First-principles data

HSEsol predicts that the platinum indium sulfide Pt2InS3 (space group P-3m1) has a DOS within ~0.4 eV of EF of 0.216 states/eV per atom.
PBEsol gives Ge at the P position (Ge_P) in Y2VPO8 (space group I-4m2) (1 out of 4) a calculated max. energy gap near EF of 3.119 eV and a calculated occupied-unoccupied gap of 0.016 eV.
r²SCAN gives a (110) slab of MnRuCoGa intermetallic (space group F-43m) (film thickness 4.1 Å) a mean nearest-neighbour distance of 2.518 Å, a separation of the film's two opposite outermost atomic planes of 3.180 Å and a shortest nearest-neighbor distance of 2.491 Å.
PBEsol+DMFT predicts that a (100) film of W3Al8 intermetallic (~13 Å thick ({320} of the parent tetragonal lattice), outermost Al replaced by Ti) has a highest long-lived on-site d-electron moment in the paramagnetic (PM) phase of 0.374 Bohr magnetons, a largest instantaneous d-shell magnetic moment of 1.648 Bohr magnetons and a mass enhancement factor of 1.115.
r²SCAN gives Sb at the Ge position (SbGe) in YAlGeO5 (space group Pbam) (1 out of 4) a cell length a of 7.211 Å, a lattice parameter b of 8.462 Å, a unit-cell edge length c of 5.687 Å, an average of the 5 shortest interatomic distances from the doping site of 2.009 Å and a change in cell volume per atom of 2.443 %.
HSE06 gives L12 YbIn3 a calculated bandgap of 0.00 eV.
rev-vdW-DF2 predicts that Zr3S5Te (space group R3) has a conduction-band effective mass of 0.57 mₑ.
LDA predicts that Pt substituting for Al in purple plague (AuAl2) (space group Fm-3m) (1 in 16) has a DOS within ~0.4 eV of EF of 0.341 states/eV per atom.
r²SCAN gives a Cs2GeBr6(110) slab (space group Fm-3m) (film thickness 11.3 Å) a specific surface energy of 0.12 J m-2.
PBEsol gives Cl at the S position (ClS) (site 2 of 2) in Sc4CS3 (space group I4/mmm) (1 out of 12) a DOS within ~0.4 eV of EF of 0.348 states/eV per atom.
PBEsol predicts that the neutral Al vacancy (VAl) in RbAlC2O6 (space group R-3) (40-atom supercell) has a total magnetization of the cell of 3 Bohr magnetons and a maximum local spin moment of 0.196 Bohr magnetons.
PBEsol predicts that Mg3YZn3 (space group P63/m) has a DOS within ~0.4 eV of EF of 0.395 states/eV per atom.
rev-vdW-DF2 predicts that a sheet of Ga4Se3S (space group Cm) (1L) (remark: doubtful) has an E_vac − E_CBM of 4.17 eV.
mBEEF gives a (10-10) slab of La4AgZn2Al intermetallic (space group R-3m) (film thickness 7.6 Å) a work function of 2.98 eV.
r²SCAN gives a (110) slab of potassium chromium hydride K3CrH6 (space group Fm-3m) (film thickness 11.9 Å) a valence band maximum below the vacuum level of 3.90 eV.
HSE06 predicts that a (100) film of silver germanide Ag8Ge (thickness ≈ 9 Å, Au substituted for the outermost Ag) has a calculated bandgap of 0.00 eV.